RPBE//r2SCAN+rVV10 run on Ru(10-10) whose terrace holds 1.1 Cl atoms per nm², etch step *RuO + *Cl → RuOCl(g) (the Ru is an adatom, and takes Cl from the terrace), 0.92 nm^2 surface supercell (remark: not checked against measurements; its electronic state is in doubt; r2SCAN+rVV10's magnetism here may be an artefact; the saddle may be that of another motion) finished: activation barrier = 0.41 eV, reverse barrier (from the adsorbed products) = 0.35 eV
r2SCAN+rVV10 run on Ge(100)-(2×1):H, one H per surface dimer atom, reaction Ge-H* + AlMe3 → Ge-Me* + AlHMe2 (ligand's swap with surface hydrogen), periodic surface cell, 1.28 nm² (remark: not checked against measurements) finished: activation barrier (from the adsorbed state) = 1.01 eV, transition-state energy (relative to the separated reactants) = 0.43 eV, reverse barrier (from the adsorbed products) = 0.87 eV, overall barrier (largest rise from any state to a later one, desorption included) = 1.01 eV
HSE06-D3(BJ)//r2SCAN+rVV10 run on (OH + H)/Si0.5Ge0.5(100) (one Si–OH and one Ge–H per dimer, alternate sides of the row), etch step (*Ge)2(*GeH)Si(OH) + HF(g) + H2O(g) → (*Ge)2SiF(OH) + *GeH2 + H2O(g) (HF breaking the Si-Ge dimer bond, with H2O as the proton's relay), 1.22 nm² slab cell, reaction at the Si with starting bonds of 1.66 Å to O and 2.39, 2.39 and 2.46 Å to Ge, of which the 2.46 Å one is cleaved (remark: r2SCAN+rVV10 missed its lab check on barriers; one random arrangement of the alloy) finished: activation barrier (from the adsorbed state) = 0.98 eV, transition-state energy (relative to the separated reactants) = -0.23 eV, reverse barrier (from an intermediate) = 1.58 eV, overall barrier (largest rise from any state to a later one, desorption included) = 0.98 eV
HSE06-D3(BJ)//r2SCAN+rVV10 with a CCSD(T) cluster correction run on α-cristobalite SiO2(101) with 4.9 single silanols per nm², reaction O-SiMe(NMe2)2* + H2O → O-SiMe(NMe2)(OH)* + HNMe2 (co-reactant's ligand exchange; following O-H* + SiMe(NMe2)3 → O-SiMe(NMe2)2* + HNMe2; the grafted Si is bonded to one O of the surface), 1.63 nm² cell (remark: r2SCAN+rVV10 missed its lab check on barriers; a higher saddle may lie on the way) finished: activation barrier (from the adsorbed state) = 0.99 eV, transition-state energy (relative to the separated reactants) = 0.27 eV, reverse barrier (from an intermediate) = 0.09 eV
RPBE//r2SCAN+rVV10 run on β-Si3N4(10-10) with 4.5 NH2 and 4.5 NH per nm², etch step (*N)2SiF2 + HF(g) + HF(g) → (*N)SiF3 + *NH + HF(g) (HF breaking the Si-N back bond, with a second HF as the proton's relay; once the site has reacted with 1 HF), 1.32 nm² cell (remark: r2SCAN+rVV10 missed its lab check on barriers; a higher saddle may lie on the way; a proton is already shared or passed in the adsorbed state) finished: activation barrier (from the adsorbed state) = 2.05 eV
ωB97M-V//r2SCAN+rVV10 run on amorphous Al2O3 with 7.2×10¹⁴ OH/cm², reaction O-H* + AlMe3 → O-AlMe2* + CH4 (first ligand exchange), periodic surface cell, 1.11 nm² (remark: r2SCAN+rVV10 missed its lab check on barriers; one patch of a glass that a learned potential made) finished: activation barrier (from the adsorbed state) = 0.49 eV, transition-state energy (relative to the separated reactants) = -1.33 eV, reverse barrier (from the adsorbed products) = 2.24 eV
r2SCAN on r2SCAN+rVV10 geometries run on amorphous SrTiO3, reaction Sr-O + H2 → Sr-H + H-O of one molecule with one Sr-O bond, at one 2.54 Å bond picked for a low transition state, with the attacked Sr bonded to 7 O, and the leaving O to 1 Ti and 3 Sr at angles of 100°, 104° and 146° to the bond (remark: barely checked against measurements; a learned potential made the glass; other bonds change too; probably about 0.2 eV too low, to judge by coupled cluster on molecules; the search is unsure in glasses with a metal; reducing the cations instead may be far more favourable; includes the molecule's move from another atom, where it may react more easily; the attacked bond doesn't fully break) finished: activation barrier (from the molecule's lowest state beside the bond) = 0.25 eV
HSE06-D3(BJ)//r2SCAN+rVV10 run on otherwise H-saturated Si(001)(2×1), reaction GeH3Cl(g) → GeH3* + Cl* (dissociative adsorption) at neighbouring atoms of two dimers in one row (bare Si and bare Si), periodic surface cell, 2.36 nm² (remark: r2SCAN+rVV10 missed its lab check on barriers) finished: activation barrier (from the adsorbed state) = 0.13 eV, transition-state energy (relative to the separated reactants) = -0.49 eV, reverse barrier = 2.61 eV, overall barrier (largest rise from any state to a later one) = 0.13 eV
ωB97M-V//r2SCAN+rVV10 run on hydroxylated In2O3 (bixbyite) (111), 3.4 bridging OH/nm^2, reaction O-SnI3* + H2O → O-SnI2(OH)* + HI (co-reactant's ligand exchange; following O-H* + SnI4 → O-SnI3* + HI; the grafted Sn is bonded to one O and one OH of the surface), periodic surface cell, 1.78 nm² (remark: r2SCAN+rVV10 missed its lab check on barriers; a higher saddle may lie on the way; a lower path may exist; the barrier may be largely the molecule's release from another site) finished: activation barrier (from the adsorbed state) = 1.55 eV, transition-state energy (relative to the separated reactants) = 0.49 eV, reverse barrier (from the adsorbed products) = 0.19 eV, overall barrier (largest rise from any state to a later one, desorption included) = 1.84 eV
RPBE//r2SCAN+rVV10 run on hydroxylated m-ZrO2(-111) (2.3 terminal OH, 2.3 bridging OH and 2.3 H2O nm⁻²), reaction O-H* + WF6 → O-WF5* + HF (first ligand exchange), slab area 1.33 nm² per cell (remark: r2SCAN+rVV10 missed its lab check on barriers; a higher saddle may lie on the way; the saddle covers only a later part of the step) finished: activation barrier (from the adsorbed state) = 0.03 eV, transition-state energy (relative to the separated reactants) = 0.76 eV, overall barrier (largest rise from any state to a later one, desorption included) = 0.76 eV